{"compound": "Y6Pt13Al4", "space_group": "Im-3m, no. 229", "method": "r2SCAN", "Bader partial charge averaged over Y sites [e]": 1.83, "Bader partial charge averaged over Pt sites [e]": -1.45, "Bader partial charge averaged over Al sites [e]": 1.99}
{"compound": "AgPuCl4", "space_group": "C2/m, no. 12", "method": "HSE06", "calculated E_g (direct) [eV]": 3.26}